r²SCAN predicts that silicon carbide in P6₃mc (6H phase, stretched in the [0001] direction, transverse and shear stresses relaxed) has a length of the most stretched Si–C bond at 0% tensile strain of 1.893 Å, a length of the most stretched Si–C bond at 1% tensile strain of 1.908 Å, a length of the most stretched Si–C bond at 2.5% tensile strain of 1.931 Å, a length of the most stretched Si–C bond at 5% tensile strain of 1.976 Å, a length of the most stretched Si–C bond at 7.5% tensile strain of 2.025 Å and a length of the most stretched Si–C bond at 10% tensile strain of 2.083 Å.